DFT results

Formula & Symmetry & Case & Theory & Result \\
\hline
Pt$_{3}$Te$_{2}$ & I4/mmm & ultrathin sheet, N = 2 layers & PBE+D3(BJ) & work function φ 3.7 eV \\
Ga2Al2As3P & Fmm2 & - & GFN1-xTB (tight binding) & V/N 22 Å³/atom \\
Sn$_{3}$CaS$_{4}$ & Pm$\bar{3}$m & - & MACE-MPA-0+D3(BJ) (machine-learned potential) & Voigt–Reuss–Hill shear modulus 21.40 GPa; Young's modulus (Voigt–Reuss–Hill average) 57.54 GPa; elastic stiffness coefficient c$_{11}$ 123.7 GPa; elastic stiffness coefficient c$_{12}$ 30.42 GPa; elastic stiffness coefficient c$_{44}$ 11.93 GPa; highest phonon frequency at q = 0 for the cell used in the calculation 196.8 cm^-1 \\
LaO & Fm$\bar{3}$m & - & PBEsol & V/N 16 Å³/atom \\